DFT results

ScSb3Se2Te4, sheet / DFT-LDA (remark: doubtful) / EA 4.4 eV